Calculated properties

We ran r²SCAN on Ti2Fe2CoPtAl2 (P-4m2) and found that its Ti 3d orbital occupancy per atom is 2.9, its Ti 3d-band center vs. EF (occupied states) is -2.30 eV, its Fe 3d orbital occupancy per atom is 7.0, its Fe 3d-band center vs. EF (occupied states) is -1.51 eV, its Co 3d orbital occupancy per atom is 7.9 and its Co 3d-band center vs. EF (occupied states) is -2.19 eV.
When CsLaFeS3 (#11) is calculated with r²SCAN+rVV10, the electron m* (∥ b) is 13 m_0 and the electron effective mass along a direction 12° from [101] is 49 m_0.
When Na6WN4 (P63mc) is calculated with HSE06, the calculated smallest direct band-gap energy Eg,dir is 2.68 eV, the calculated electronic band gap Eg with SOC included is 2.68 eV and the calculated minimum vertical band gap in the presence of SOC is 2.68 eV.
We ran r²SCAN on V6WFe (Amm2) and found that its absolute value of the spin moment μS at the Fe site (SOC included) is 1.75 Bohr magnetons and its net spin moment with SOC is 0.88 μB per formula unit.
When LaH2I (#166) is calculated with r²SCAN+rVV10 shifted to the HSE06 gap, the index of refraction at 589 nm for light polarized perpendicular to the c-axis is 2.43 and the refractive index n in the crystallographic c direction at λ = 589 nm is 2.39.
When HfSi2O6 (#15) is calculated with r²SCAN, the effective mass mn* for electrons 4° away from the c axis is 2.6 m_0, the electron effective mass at 4° from the normal to the bc plane is 11 m_0 and the electron m* (∥ b) is 14 m_0.
We ran r²SCAN on ZrAuZn3 (#11) and found that its imaginary dielectric function ε2 (interband only) at 0.5 eV is 76, its imaginary dielectric function ε2 (interband only) at 0.75 eV is 58, its imaginary dielectric function ε2 (interband only) at 1 eV is 44, its imaginary dielectric function ε2 (interband only) at 1.25 eV is 33, its imaginary dielectric function ε2 (interband only) at 1.5 eV is 26 and its imaginary dielectric function ε2 (interband only) at 2 eV is 16.
We ran r²SCAN on Mg2Ga5Al2 (#2) and found that its imaginary dielectric function ε2 (interband only) at 0.5 eV is 123, its imaginary dielectric function ε2 (interband only) at 0.75 eV is 72, its imaginary dielectric function ε2 (interband only) at 1 eV is 61, its imaginary dielectric function ε2 (interband only) at 1.25 eV is 49, its imaginary dielectric function ε2 (interband only) at 1.5 eV is 35 and its imaginary dielectric function ε2 (interband only) at 2 eV is 25.
When KY(SeO3)2 (Pnma) is calculated with r²SCAN + SOC, the spin-splitting energy ΔE (VB) is 0.00 meV, the coefficient α of the SOC-induced valence-band spin splitting is 0.00 eV Å, the energy separation of the spin-split conduction bands is 0.00 meV and the CB spin-splitting coefficient α is 0.00 eV Å.
When Pd3Ag4Au (#71) is calculated with r²SCAN, the density of states at the Fermi energy including spin-orbit interaction is 0.30 per eV per atom.
When ZrW2 (#227) is calculated with r²SCAN, the calculated electronic band gap Eg with SOC included is 0.00 eV. Measurements on it find a band gap of 0 eV (a metal, no gap).
When ordered Mg0.75Zn0.25Rh (#166) is calculated with r²SCAN, the DOS at the Fermi level is 0.47 per eV per atom.